DFT results

1. gallium nitride, Li replacing Ga adjacent to Ge replacing Ga, Cs geometry, charge q = -1: RPBE at r2SCAN's lattice mean separation of the defect's lithium atom from 4 neighbouring nitrogen atoms 2.003 Å